DFT results

TaRh intermetallic (P4/mmm) was studied in RPA@PBEsol (remark: doubtful: it includes the strain energy of another functional's geometry), where its E_f equals -0.49 eV/atom.

Within PET-OMat-S (machine-learned potential), LuMn2Si2 (lutetium manganese silicide) (I4/mmm) is found to have an E_f of -0.64 eV/atom.

Within r2SCAN, CrTa2NbN4 (chromium tantalum niobium nitride) (R3m) is found to have an E_f of -0.97 eV/atom.

Within PBEsol, Pd2Co3Pt2Ni (I-4m2) is found to have an E_f of -0.01 eV/atom.

FeTl3 intermetallic (P42/mnm) was studied in r2SCAN, where its E_f equals 0.28 eV/atom.

Within r2SCAN-L, BaCa2Cd (Cmcm) (remark: doubtful: it includes the strain energy of another functional's geometry) is found to have an E_f of -0.17 eV/atom.

LaTiNi2Ge2 (lanthanum titanium nickel germanide) (P-3m1) was studied in PET-OMat-S (machine-learned potential), where its E_f equals -0.74 eV/atom.

Y3CoZn2Al3 (P-62m) was studied in r2SCAN, where its E_f equals -0.50 eV/atom.

BaPdNiAl5 intermetallic (Imm2) was studied in PET-OMat-S (machine-learned potential), where its E_f equals -0.51 eV/atom.

Zr3Hf2S7Se3 (P3m1) was studied in rev-vdW-DF2, where its E_f equals -1.61 eV/atom.

Within LDA, Rb2MnI4 (rubidium manganese iodide) (I4/mmm) (remark: not the ground state) is found to have an E_f of -1.21 eV/atom.

Ru3IrNiAl5 (P4mm) was studied in HSE06, where its E_f equals -0.94 eV/atom.